r2SCAN predicts that perovskite ErGaO3 has a modulus of rigidity (G) of 97 GPa and a Young modulus of 252 GPa.